## hexagonal GaP
RPBE+D3 results
energy difference ΔE with respect to the zincblende phase: 8.65 meV per atom

## In3PAsSb in Cm, +1.5% uniaxial deformation along [100]
PBE+D3(BJ) results
calculated bandgap energy: 0.00 eV

## As, 2D sheet, uniaxially strained in-plane by +3%, normal to a shortest lattice vector
PBEsol results
resulting in-plane strain in the transverse direction: -1.230 %

## LuAg2GaO4 in P-1, P-1 order
PBE results
me*: 0.39 mₑ

## SnTaSi8C10 in R3m
PBEsol results
DOS near EF (about ±0.4 eV): 0.103 states/eV per atom

## ordered Sn0.125Ge0.875Se in Cm, +1% uniaxial deformation along [100]
LDA results
calculated bandgap energy: 0.64 eV

## In3AlP4 in Amm2, +2% uniaxial strain along [010]
PET-MAD-S 1.6 (machine-learned potential) results
volume per atom: 24.5 Å3/atom

## ordered AlP0.5As0.5 in R3m
revPBE+D3(BJ) results
volume per atom: 20.9 Å3/atom